NaHSe [P4/nmm, tetragonal]
functional: RPA@r2SCAN
formation energy: -0.7 eV per atom
lab value: NaHSe (phase not stated): formation enthalpy = -27.8 kcal/mol (298 K)

Ti2PSb [P63/mmc], +2% uniaxial strain along [11-20], other dimensions held
functional: HSE12s
computed band gap: 0.0 eV

Ni₃Sb₄ [C2/m, monoclinic], external pressure of 7.5 GPa
functional: PBEsol+DMFT
maximum dynamically screened moment of a d shell in the paramagnetic state: 0.045 Bohr magnetons
largest instantaneous d-electron local moment: 0.947 Bohr magnetons
mass enhancement m*/m: 1.142

La₂Co₂O₅ [Pbam, orthorhombic]
functional: MACE-MPA-0 (machine-learned potential)
remark: doubtful: it relaxed to a cell whose proportions differ from the given one's by over 8%
modulus of rigidity (Hill average): 28.16 GPa
Young's modulus (Voigt–Reuss–Hill average): 77.50 GPa
VRH Poisson's ratio: 0.376
longitudinal sound speed in the polycrystalline material: 4.624 km/s
transverse elastic wave velocity in the polycrystal: 2.059 km/s
Debye temperature from elastic constants: 292.6 K

Mn₄CoGe [Cmmm, orthorhombic]
functional: PBEsol
remark: doubtful
lowest optical phonon frequency at Γ (imaginary shown as negative): 154.2 cm-1

CaInBr3 [R3m], on the lattice of CaInCl3
functional: HSE06
computed minimum direct band gap: 4.279 eV
modulus of rigidity (Hill average): 10.23 GPa
Young's modulus (Voigt–Reuss–Hill average): 27.88 GPa
elastic modulus C11: 49.22 GPa
elastic modulus C12: 25.18 GPa
elastic modulus C13: 29.97 GPa

KHfS₂ [R-3m, rhombohedral]
functional: HSE06
DOS near E_F (about ±0.2 eV): 0.286 states/eV per atom
Fermi velocity averaged over the Fermi surface: 7.235 10⁵ m/s

CaOF [C2/m, monoclinic], ε_biax = +3.6% in the (001) plane, all other strains zero
functional: r²SCAN
remark: doubtful
harmonic average of the effective mass of holes over crystal directions: 6.850 m_0

NbCoNiAl [P-43m]
functional: WC
remark: doubtful
magnetic moment: 0.3 μB per atom

C₂₀H₂₈Se₄ [P-1, triclinic]
functional: TM
harmonic average of the effective mass of holes over crystal directions: 1.262 m_0

Pd₈Sn₃ [C2/m, monoclinic], uniaxial strain ∥ [100]: +3%
functional: r²SCAN
remark: doubtful: the average over energy may be far from the value at the Fermi level itself, and can even change the other way
DOS near E_F (about ±0.4 eV): 0.416 states/eV per atom

Ce₂S₂Te [I4/mmm, tetragonal]
functional: PBEsol
atomic volume: 26 Å^3/atom